First-principles data

Q: What does r2SCAN+U give for AgAuV2Mo2O12 (P2/c)?
A: The formation energy is -1.74 eV per atom.

Q: What does PBE0 give for TlCa₁₅YSi₇O₃₂ (Pm, No. 6) (no spin)?
A: The formation energy is -3.07 eV per atom.

Task: estimate the DFT-HSE06 result for ZnSnTeO₆ (Pbcn, No. 60).
Answer: formation energy -1.26 eV per atom

Task: estimate the DFT-r2SCAN result for tantalum silicide (Ta₃Si) (P4₂/n, No. 86).
Answer: formation energy -0.48 eV per atom
Experimentally, it has a formation enthalpy of -36.9 kcal/mol (298 K).